DFT results

Compound	Symmetry	Theory	Volume per atom [Å^3/atom]
ZrVW	P4/nmm	DFT (r2SCAN)	17.2